Computed values

methylated amorphous SiO2 (a model of SiOCH), with 2.8 Si-CH3 and 1.4 OH per nm², reaction O-H* + Hf(NMe2)4 → O-Hf(NMe2)3* + HNMe2 (Hf(NMe2)4 = tetrakis(dimethylamido)hafnium) at a full inhibitor layer of bis(dimethylamino)dimethylsilane (bound by SiMe2(NMe2)2 + H* → SiC4H12N* + C2H7N; 0.7 per nm²), 1.45 nm² cell, gas at 10 Pa by transition-state theory on ωB97M-V//r2SCAN+rVV10 (remark: not checked against measurements; one patch of a glass that a learned potential made; the slab may have a lower form; with estimated vibrations) → activation energy from the local Arrhenius slope for gaseous product desorption at 250 °C 0.76 eV, log10(k$_{des}$/s⁻¹) of the gaseous product at 250 °C 10.4
a-TiO$_2$ with an OH site density of 4.1 sites/nm², reaction [C4H11O3P]* + Ru(tmm)(CO)3 → [C4H11O3P]Ru(tmm)(CO)2* + CO (Ru(tmm)(CO)3 = tricarbonyl(trimethylenemethane)ruthenium) at a full inhibitor layer of butylphosphonic acid (bound by BuPO3H2 + OH* → PC4H10O3* + H2O; 3.4 per nm²), in-plane cell area 1.46 nm², pressure of the gas 10 Pa by transition-state theory on HSE06-D3(BJ)//r2SCAN+rVV10 (remark: not checked against measurements; one patch of a glass that a learned potential made; the separated products may be too high; with estimated vibrations) → activation energy from the local Arrhenius slope for gaseous product desorption at 250 °C 0.20 eV, log10(k$_{des}$/s⁻¹) of the gaseous product at 250 °C 12.4
a-Al$_2$O$_3$ with an OH site density of 7.2 sites/nm², reaction [C2H5O]* + MoOCl4 → Cl* + [C2H5O]MoOCl3 at a full inhibitor layer of ethanol (bound by EtOH + OH* → C2H5O* + H2O; 5.4 per nm²), less one molecule per cell,, in-plane cell area 1.11 nm², pressure of the gas 10 Pa by transition-state theory on rev-vdW-DF2//r2SCAN+rVV10 (remark: not checked against measurements; in the adsorbed product the ligand only bridges to the surface; one patch of a glass that a learned potential made; the slab has a lower form; with estimated vibrations) → activation energy from the local Arrhenius slope for gaseous product desorption at 400 °C 0.86 eV, log10(k$_{des}$/s⁻¹) of the gaseous product at 400 °C 12.4
amorphous Si2N2O with 1.7 NH2, 3.4 OH and 3.4 NH per nm², reaction O-H* + SiHCl3 → O-SiHCl2* + HCl, 1.18 nm² cell, gas at 10 Pa by transition-state theory on r2SCAN+rVV10 (remark: not checked against measurements; its edge-sharing tetrahedra may be unusually reactive; one patch of a glass that a learned potential made; the adsorbed by-product has given its proton to another atom; the slab has a lower form) → activation energy from the local Arrhenius slope for gaseous product desorption at 250 °C 0.67 eV, log10 of the frequency factor for desorption of the gaseous product in s⁻¹ at 250 °C 16.0, log10(k$_{des}$/s⁻¹) of the gaseous product at 250 °C 9.6
hydroxylated m-ZrO$_2$(-111) surface (4.5 bridging OH/nm²), reaction O-H* + Zr(NMe2)4 → O-Zr(NMe2)3* + HNMe2 (Zr(NMe2)4 = tetrakis(dimethylamido)zirconium) at a full inhibitor layer of (dimethylamino)trimethylsilane (bound by SiMe3(NMe2) + H* → SiC3H9* + C2H7N; 3.0 per nm²), less one molecule per cell,, in-plane cell area 1.33 nm², pressure of the gas 10 Pa by transition-state theory on r2SCAN+rVV10 (remark: not checked against measurements; with estimated vibrations) → activation energy from the local Arrhenius slope for gaseous product desorption at 250 °C 0.63 eV, log10 of the frequency factor for desorption of the gaseous product in s⁻¹ at 250 °C 18.9, log10(k$_{des}$/s⁻¹) of the gaseous product at 250 °C 12.8
a-HfO$_2$ with an OH site density of 6.7 sites/nm², reaction OH* + BuNH2 → C4H10N* + H2O (BuNH2 = butylamine), in-plane cell area 1.19 nm², pressure of the gas 10 Pa by transition-state theory on HSE06-D3(BJ)//r2SCAN+rVV10 (remark: not checked against measurements; one patch of a glass that a learned potential made) → activation energy from the local Arrhenius slope for gaseous product desorption at 250 °C 0.79 eV, log10(k$_{des}$/s⁻¹) of the gaseous product at 250 °C 9.1
clean (0001) surface of ruthenium, reaction [C4H7O]* + Ru(tmm)(CO)3 → [C4H7O]Ru(tmm)(CO)2* + CO (Ru(tmm)(CO)3 = tricarbonyl(trimethylenemethane)ruthenium) at a full inhibitor layer of butanal (bound by butanal → C4H7O* + ½ H2; 3.8 per nm²), less one molecule per cell,, in-plane cell area 1.57 nm², pressure of the gas 10 Pa by transition-state theory on optB88-vdW//r2SCAN+rVV10 (remark: not checked against measurements; the separated products may be too high; with estimated vibrations) → activation energy from the local Arrhenius slope for gaseous product desorption at 250 °C 1.19 eV, log10(k$_{des}$/s⁻¹) of the gaseous product at 250 °C 3.2
amorphous Ta2O5 with 4.7 OH per nm², reaction O-H* + SiMe3(NMe2) → O-SiMe3* + HNMe2 (SiMe3(NMe2) = (dimethylamino)trimethylsilane), 1.27 nm² cell, gas at 10 Pa by transition-state theory on optB88-vdW//r2SCAN+rVV10 (remark: not checked against measurements; one patch of a glass that a learned potential made; the slab has a lower form; with estimated vibrations) → activation energy from the local Arrhenius slope for gaseous product desorption at 250 °C 0.39 eV, log10(k$_{des}$/s⁻¹) of the gaseous product at 250 °C 11.4
OH-passivated 4H-SiC(0001) (one Si–OH bond per topmost Si), reaction OH* + aniline → NHPh* + H2O, in-plane cell area 0.98 nm², pressure of the gas 10 Pa by transition-state theory on ωB97M-V//r2SCAN+rVV10 (remark: not checked against measurements; on the hexagonally stacked one of this polytype's two terraces; with estimated vibrations) → activation energy from the local Arrhenius slope for gaseous product desorption at 250 °C 0.41 eV, log10(k$_{des}$/s⁻¹) of the gaseous product at 250 °C 12.5
amorphous Si$_3$N$_4$ with 4.3×10¹⁴ cm⁻² NH$_2$ and 4.3×10¹⁴ cm⁻² NH, reaction N-H* + AlMe3 → N-AlMe2* + CH4 (AlMe3 = trimethylaluminium), in-plane cell area 1.16 nm², pressure of the gas 10 Pa by transition-state theory on HSE06-D3(BJ)//r2SCAN+rVV10 (remark: not checked against measurements; its edge-sharing tetrahedra may be unusually reactive; one patch of a glass that a learned potential made; the slab has a lower form) → activation energy from the local Arrhenius slope for gaseous product desorption at 250 °C 0.10 eV, log10(k$_{des}$/s⁻¹) of the gaseous product at 250 °C 12.6
TiN(111) ending in a complete oxygen layer at the would-be nitrogen sites, with every third O atom bonded to H, reaction O-H* + MoO2Cl2 → O-MoO2Cl* + HCl, in-plane cell area 0.93 nm², pressure of the gas 10 Pa by transition-state theory on optB88-vdW//r2SCAN+rVV10 (remark: not checked against measurements) → activation energy from the local Arrhenius slope for gaseous product desorption at 250 °C 0.44 eV, log10(k$_{des}$/s⁻¹) of the gaseous product at 250 °C 10.8
a-MoO$_3$ with 4.1 OH/nm² (Mo native oxide model), reaction OH* + BuPO3H2 → O2P(OH)Bu* + H2O (BuPO3H2 = butylphosphonic acid), in-plane cell area 1.46 nm², pressure of the gas 10 Pa by transition-state theory on r2SCAN+rVV10 (remark: not checked against measurements; one patch of a glass that a learned potential made; the path is probably at a poor site) → activation energy from the local Arrhenius slope for gaseous product desorption at 250 °C 1.15 eV, log10 of the frequency factor for desorption of the gaseous product in s⁻¹ at 250 °C 17.1, log10(k$_{des}$/s⁻¹) of the gaseous product at 250 °C 6.0
clean (111) surface of copper, reaction C4H9S* + NH3 → BuSH + NH2* at a full inhibitor layer of butanethiol (bound by BuSH → C4H9S* + ½ H2; 6.1 per nm²), in-plane cell area 1.48 nm², pressure of the gas 10 Pa by transition-state theory on optB88-vdW//r2SCAN+rVV10 (remark: r2SCAN+rVV10 missed its lab check on layers' densities and losses) → activation energy from the local Arrhenius slope for gaseous product desorption at 250 °C 0.82 eV, log10(k$_{des}$/s⁻¹) of the gaseous product at 250 °C 10.4
Si(100)-(2×1) surface with one OH and one H per dimer and all OH groups aligned on one side of the row, reaction O-H* + SiMe3(NMe2) → O-SiMe3* + HNMe2 (SiMe3(NMe2) = (dimethylamino)trimethylsilane), in-plane cell area 1.18 nm², pressure of the gas 10 Pa by transition-state theory on HSE06-D3(BJ)//r2SCAN+rVV10 (remark: not checked against measurements) → activation energy from the local Arrhenius slope for gaseous product desorption at 250 °C 0.24 eV, log10(k$_{des}$/s⁻¹) of the gaseous product at 250 °C 12.8
wurtzite-type CoO(0001) surface with a bridging OH coverage of 5.7 nm⁻² (model of the native oxide of Co), reaction Ru(EtCp)2 → C14H17Ru* + H* (by C-H scission, and then H2O leaves to the gas, taking the surface's OH with it; Ru(EtCp)2 = bis(ethylcyclopentadienyl)ruthenium), in-plane cell area 1.40 nm², pressure of the gas 10 Pa by transition-state theory on rev-vdW-DF2//r2SCAN+rVV10 (remark: not checked against measurements; other bonds change too; this method nearly closes the oxide's gap) → activation energy from the local Arrhenius slope for gaseous product desorption at 250 °C 1.02 eV, log10(k$_{des}$/s⁻¹) of the gaseous product at 250 °C 7.6